Computed values

PET-OMAD-S+D3(BJ) (machine-learned potential) gives SbNS2Cl6 in Immm an E_f of -0.49 eV per atom.
HSE06+BSE gives InLuH4F2 in I4/mmm (remark: doubtful) a binding energy of the lowest Q = 0 exciton of 1.061 eV, a lowest optically allowed excitonic transition energy of 3.319 eV and an index of refraction at 589 nm (excitons included) of 1.987.